Simulation summary

We ran G₀W₀@r²SCAN on BeLiPO4 (Pc) and found that its theoretical smallest vertical QP gap minus fundamental QP gap (G₀W₀ without e–h interaction) is 0.12 eV.
When CaCuO2 (P4/mmm) is calculated with r²SCAN, the calculated density is 4.84 g/cc and the E_coh is 4.92 eV/atom.
We ran PBEsol+DMFT at 600 K with U = 5.1 eV and a fixed double counting on Ti3Na4O6 (R-3m) (u: 5.1, double counting: fixed, kelvin: 600) and found that its magnetic-ion PDOS normalized to the total DOS at the poorer DMFT gap edge (0 when the gap is absent or determined by a wide band) is 0.0 %.
We ran HSE06 on AlAgBr4 (P-42c) and found that its theoretical electronic band gap is 4.4 eV.
We ran HSE06 on CoBiF6 (P-1) and found that its net spin moment is 0.5 μB per atom.
We ran HSEsol on BiAgSe2 (P-3m1) and found that its theoretical electronic band gap is 0.8 eV.
When fluorite-type SrF2 is calculated with the RPA on formation and cohesion (on r²SCAN's orbitals), the formation energy from exact exchange plus RPA correlation (EXX+RPA) is -4.19 eV/atom and the cohesive energy in the random-phase approximation is 5.19 eV/atom. In experiments on it, the formation enthalpy is -1215 kJ/mol, or -4.198 eV/atom (298 K) and the cohesive energy is 1534 kJ/mol (atomization energy of the solid, per formula unit).
When CoTeO4 (I41md) is calculated with r²SCAN+U, the transport spin polarization for the optimal current direction is 0.0 %, the largest altermagnetic splitting between spin-up and spin-down bands is 0.00 eV, the avg. altermagnetic splitting ΔE_avg is 0.000 eV and the E(lowest non-altermagnetic order) − E(lowest altermagnetic order) is -1.8 meV per magnetic atom.